Calculations on gaseous ZrCl4(PH3) (name: tetrachloro(phosphine)zirconium) with r2SCAN-D4//ωB97X-D3(BJ) (remark: not checked against measurements) yield an ionisation energy (vertical) of 9.92 eV, an adiabatic IP of 9.40 eV, a vertical electron affinity (VEA) of 0.93 eV, an adiabatic electron affinity (AEA) of 1.44 eV and a vertical detachment energy (VDE) of the anion of 1.80 eV. With r2SCAN-D4//ωB97X-D3(BJ), we obtain for gaseous Bi(SiH3)3 (name: tris(silyl)bismuth) (remark: not checked against measurements) an ionisation energy (vertical) of 8.65 eV, an adiabatic IP of 7.79 eV, an adiabatic electron affinity (AEA) of 0.58 eV and a vertical detachment energy (VDE) of the anion of 1.53 eV.